Computed values

## rutile TiO2 codoped with 1 Sr_Ti and 2 F_O per 8 f.u., lowest arrangement found, stress-free, space group Imm2, the ideal rutile cell's axes a ≤ b
LDA results
remark: not checked against measurements; undoped rutile TiO2 comes out much too soft; includes local shifts around the defects
average Ti polar off-centering along a: 0.014 Å
mean polar off-centring of titanium along the b axis: 0.014 Å
mean Ti polar displacement along the c axis: 0.000 Å
P_ionic from formal oxidation states: 4.4 μC/cm2

## amorphous Ga2O3, O atom (bonded to 3 Ga; 2.97 Å from the defect) at interstitial H (charge -1; as a hydroxyl; nearest metals Ga at 2.3 Å, Ga at 2.5 Å, Ga at 2.6 Å, Ga at 2.9 Å and Ga at 3.2 Å)
LAK on r2SCAN geometries results
remark: such values missed their lab check; a learned potential made the glass; metals trap two of the electrons, and in HSE06 such forms are almost never as stable as charge +1; includes a lasting rearrangement of the glass; the sign means little, as η is near 1
oxygen-17 quadrupolar coupling C_Q: -4.76 MHz

## L12 Al3Sc, molybdenum-on-scandium substitution
PBEsol results
remark: not checked against measurements
change in defect formation energy at -1.5% volumetric strain under hydrostatic deformation: -86 meV
change in defect formation energy at +1.5% volumetric strain under hydrostatic deformation: 84 meV
formation energy shift under -2% in-plane biaxial strain on (001): -203 meV
formation energy shift under +2% in-plane biaxial strain on (001): 152 meV
strain-induced shift in formation energy, uniaxial stress along [100], ε = -1%: -40 meV
strain-induced shift in formation energy, uniaxial stress along [100], ε = +1%: 32 meV

## Si0.5Ge0.5(100)-(2×1):H with one H per dimer atom, C atom (in C2H5; bonded to 2 H and C, and to Si of the surface) of reacted C2H4 (turned into C2H5 (with H from the slab, on Si)), coverage 0.82 per nm²
r2SCAN ΔSCF on r2SCAN+rVV10 geometries results
remark: not checked against measurements; one random arrangement of the alloy; other products may be lower
C 1s XPS chemical shift referenced to the C atom bonded to C and 2 H in the free C2H4 molecule: -2.06 eV
initial-state contribution to the C 1s core-level shift relative to C bonded to 2 H and C in gas-phase C2H4: 0.30 eV
ΔBE_final-state(C 1s) vs. C bonded to 2 H and C in C2H4(g): -2.36 eV

## the aqueous oxidation of the Si-Ge bond of SiH2F-GeH3 (a cluster model of SiGe) by HO2⁻, 3 further explicit waters, etchant at 1 mol/L, multistep oxidation
DLPNO-CCSD(T)/CBS//B3LYP-D4 plus ωB97M-V/SMD solvation results
remark: this method missed its lab check; the change with temperature is unreliable; another path, with a much lower barrier, may be taken instead; ωB97M-V's barriers for Ge and SiGe are far above those from measured etch rates
log10 of the per-bond transition state theory rate in s⁻¹ at 80 °C in 1 M etchant: 8.3

## clean (0001) surface of cobalt, reaction [C2H5O]* + HfCl4 → Cl* + [C2H5O]HfCl3 at a full inhibitor layer of ethanol (bound by EtOH → C2H5O* + ½ H2; 5.4 per nm²), 1.47 nm² cell
rev-vdW-DF2//r2SCAN+rVV10 results
remark: not checked against measurements; a lower path may exist; the top may be a constrained point on the way into the layer
ΔE‡ relative to the separated reactants: 0.61 eV

## amorphous Si3N4 with surface densities of 4.3 NH2 and 4.3 NH per nm², reaction N-[C2H6ClSi]* + HfCl4 → N-HfCl3* + [C2H6ClSi]Cl at a full inhibitor layer of dichlorodimethylsilane (bound by SiMe2Cl2 + H* → SiC2H6Cl* + HCl; 2.6 per nm²), less one molecule per cell,, 1.16 nm² cell
rev-vdW-DF2//r2SCAN+rVV10 results
remark: not checked against measurements; its edge-sharing tetrahedra may be unusually reactive; one patch of a glass that a learned potential made; the slab has a lower form
overall energy change of reaction from isolated reactants to isolated products: 0.57 eV

## the gas-phase protolysis SiH2I2 + N2H4 → SiH2INHNH2 + HI
ωB97X-D3(BJ) results
distance between the Si and I atoms of the reacting bond in the first reactant: 2.41 Å
Mayer bond order in reactant 1 of the Si–I bond involved in the reaction: 1.18
first reactant's Hirshfeld charge on silicon: 0.24 e
reacting H-N bond distance in reactant 2: 1.02 Å
Mayer bond order of the reacting H-N bond in the second reactant: 0.99

## gas-phase dissociative ionization e⁻ + GeMe2Br2 → GeMe2Br⁺ + Br + 2 e⁻
r2SCAN-D4//ωB97X-D3(BJ) results
remark: not checked against measurements
thermodynamic threshold (T = 0 K): 10.54 eV

## gaseous IrMe⁺, quartet, cation of: methyliridium
PBE0-D3(BJ)//ωB97X-D3(BJ) results
remark: the doublet is spin-contaminated, so the true gap may differ much
doublet–quartet electronic energy gap (E_D − E_Q): 0.46 eV

## the gas-phase abstraction WH2Cp2 + H → WHCp2 + H2
PW6B95-D3(BJ)//ωB97X-D3(BJ) results
remark: the same calculation in ωB97M-V missed its lab check on transition metals' reaction enthalpies; strong spin-orbit coupling is left out
ΔH of reaction at 298 K: -125.7 kJ/mol

## an O vacancy near the interface of amorphous SiO2 on amorphous InGaZnO4, 1.2 Å into the amorphous InGaZnO4 from interface 2, total charge +1, reaction: H in the O vacancy → the vacancy + H on a nearby anion
r2SCAN results
remark: one path at one site in one model; the products have a lower arrangement; only H's modes are counted; not checked against measurements
ZPE correction to the forward barrier (H): -0.054 eV
ΔE_ZPE‡ (forward, D): -0.038 eV
ΔZPE‡_rev (H): -0.179 eV
ΔE_ZPE,rev (D): -0.127 eV
zero-point energy contribution to ΔE of reaction, with hydrogen: 0.125 eV
ZPE correction to the reaction energy (D): 0.088 eV